Calculated properties

rhombohedral PtPd2Ge4(11-20) surface (space group #166), 7.9 Å thick | PBEsol | work function 4.69 eV
tetragonal Ir4Al(001) surface (space group #87), 9.6 Å thick | PBEsol | work function 5.36 eV
Mn3FeNi2 (space group P4/mmm), (110) surface, 4.0 Å film | LDA+SOC | work function 4.64 eV
trigonal NbWSi2C4(11-20) surface (space group #156), 6.3 Å thick | r2SCAN+SOC | work function 4.25 eV
Ca2Ni2Zn (space group Immm), (100) surface, 8.2 Å film | LDA | work function 3.12 eV
cubic Li2NiIn(110) surface (space group #216), 8.7 Å thick | r²SCAN | work function 3.93 eV
ScIrAl2 (space group Cmcm), (001) surface, 14.0 Å film | r2SCAN+SOC | work function 4.05 eV
tetragonal NbWO4(110) surface (space group #109), 4.9 Å thick | PBEsol | work function 4.88 eV
Sr2NiO3Cl, (100) film, about 8 Å thick | PBEsol | work function 4.55 eV
trigonal Ru2NiCu5(11-20) surface (space group #156), 6.4 Å thick | HSE06 | work function 4.50 eV
tetragonal Sc2BiO(001) surface (space group #129), 8.3 Å thick | HSEsol | work function 3.11 eV
tetragonal BaPt4In6(001) surface (space group #121), 10.0 Å thick | HISS | work function 4.16 eV
monoclinic V2Pt3Se5Te5 (space group #8), atomically thin sheet, layer number N = 1 | rVV10 (remark: doubtful) | work function 4.81 eV
WMo2ReSe8 (space group Pm), sheet, 2 layers | HSE06+D3(BJ) | work function 3.88 eV
hexagonal NbAuAl(11-20) surface (space group #187), 6.6 Å thick | r²SCAN (remark: doubtful: the smearing may have much effect on the result) | work function 4.68 eV
tetragonal GaGe2Sb(110) surface (space group #122), 8.4 Å thick | r²SCAN | work function 4.51 eV